{"formula": "ErCo2Si2", "sg": "I4/mmm, no. 139", "case": "(001) slab, outermost layer half a plane of Er, subsurface Si", "xc": "DFT-r2SCAN", "shift of the outer Er atoms toward the vacuum, relative to the slab midplane [Å]": -0.38}
{"formula": "YTaN2", "sg": "Pnma, no. 62", "case": "(001) slab, outermost layer half a plane of N, subsurface Ta, Y, N, N, Y, Ta, 2 N and Ta", "xc": "DFT-r2SCAN", "shift of the outer N atoms toward the vacuum, relative to the slab midplane [Å]": -0.34}
{"formula": "BaCrN3", "sg": "P2_1/m, no. 11", "case": "(10-1) slab, outermost layer N, subsurface Ba", "xc": "DFT-r2SCAN", "shift of the outer N atoms toward the vacuum, relative to the slab midplane [Å]": -0.49}
{"formula": "Bi(HSeO3)(SeO3)", "sg": "Cmc2_1, no. 36", "case": "(010) slab, outermost layer O, subsurface H", "xc": "r2SCAN+rVV10", "shift of the outer O atoms toward the vacuum, relative to the slab midplane [Å]": 0.07}
{"formula": "CuAl2-type iron distannide", "case": "(100) slab, outermost layer Sn, subsurface Fe", "xc": "DFT-r2SCAN", "shift of the outer Sn atoms toward the vacuum, relative to the slab midplane [Å]": 0.08}
{"formula": "sillenite Bi12TiO20", "case": "(110) slab, outermost layer half a plane of Bi, subsurface 3 O", "xc": "DFT-r2SCAN", "shift of the outer Bi atoms toward the vacuum, relative to the slab midplane [Å]": -0.28}
{"formula": "geikielite (MgTiO3)", "sg": "R-3", "case": "(0001) surface, ending in Mg over 3 O", "xc": "DFT-r2SCAN", "shift of the outer Mg atoms toward the vacuum, relative to the slab midplane [Å]": -0.62}
{"formula": "RbBiSiS4", "sg": "P2_1/c, no. 14", "case": "(001) slab, outermost layer Rb, subsurface S", "xc": "r2SCAN+rVV10", "shift of the outer Rb atoms toward the vacuum, relative to the slab midplane [Å]": -0.19}